Computed values

At the transition-state theory on PBEsol with r²SCAN+rVV10's prefactor level, a single W adatom on Cu(100) with Si in a quarter of its top layer (remark: not checked against measurements; the adatom is metastable, as it's lower once it enters or rearranges the surface; functionals disagree on its spin; the added element's arrangement is assumed; the prefactor is assumed, and may be tenfold off; only a scale, as the barrier is under 3 kT) shows a kex per path, adatom ↔ surface atom (T = 25 °C) of 1.3e+12 s⁻¹, a kex per path, adatom ↔ surface atom (T = 100 °C) of 1.6e+12 s⁻¹, a kex per path, adatom ↔ surface atom (T = 250 °C) of 2.1e+12 s⁻¹ and a kex per path, adatom ↔ surface atom (T = 400 °C) of 2.5e+12 s⁻¹.